Ag6La2Sr (space group No. 191) by PET-OMAD-S (machine-learned potential) (remark: doubtful: it relaxed to a cell whose proportions differ from the given one's by over 8%) => stiffness matrix element C44 20.15 GPa, maximum zone-centre phonon frequency ω_max of the modelled cell 143.2 1/cm, Hill-averaged Poisson ratio 0.336, longitudinal wave velocity of the polycrystalline aggregate 3.117 km/s, S-wave velocity of the polycrystalline material 1.549 km/s, elastic Debye temperature θ_D 180.0 K
Ca2Zn7Ga (space group P-4m2) by PET-OMat-S (machine-learned potential) => stiffness matrix element C44 20.42 GPa, Hill-averaged Poisson ratio 0.361
Hf2FePtSb2 (space group I-42d) by PET-OMat-S (machine-learned potential) => stiffness matrix element C44 68.53 GPa, Hill-averaged Poisson ratio 0.284, longitudinal wave velocity of the polycrystalline aggregate 4.444 km/s, S-wave velocity of the polycrystalline material 2.442 km/s, elastic Debye temperature θ_D 297.9 K
ordered Cd0.75Hg0.25S0.5Te0.5 (space group No. 156) by PET-MAD-S 1.6+D3(BJ) (machine-learned potential) => stiffness matrix element C44 10.91 GPa, Hill-averaged Poisson ratio 0.371, longitudinal wave velocity of the polycrystalline aggregate 3.348 km/s, S-wave velocity of the polycrystalline material 1.516 km/s, elastic Debye temperature θ_D 164.4 K
PdPt4Ru (space group No. 123) by PET-OMat-S (machine-learned potential) => stiffness matrix element C44 89.23 GPa, Hill-averaged Poisson ratio 0.343, longitudinal wave velocity of the polycrystalline aggregate 4.361 km/s, S-wave velocity of the polycrystalline material 2.131 km/s, elastic Debye temperature θ_D 287.6 K
NiLaGeN (space group No. 129) by MACE-MPA-0 (machine-learned potential) => stiffness matrix element C44 50.81 GPa, Hill-averaged Poisson ratio 0.299, longitudinal wave velocity of the polycrystalline aggregate 4.573 km/s, S-wave velocity of the polycrystalline material 2.446 km/s, elastic Debye temperature θ_D 320.9 K
MoTi3C4 (space group No. 139) by PET-OMat-S (machine-learned potential) => stiffness matrix element C44 161.9 GPa, Hill-averaged Poisson ratio 0.225, longitudinal wave velocity of the polycrystalline aggregate 9.463 km/s, S-wave velocity of the polycrystalline material 5.641 km/s, elastic Debye temperature θ_D 857.8 K
In2Ir (space group No. 140) by PET-OMat-S (machine-learned potential) => stiffness matrix element C44 39.07 GPa, Hill-averaged Poisson ratio 0.297, longitudinal wave velocity of the polycrystalline aggregate 3.569 km/s, S-wave velocity of the polycrystalline material 1.919 km/s, elastic Debye temperature θ_D 231.6 K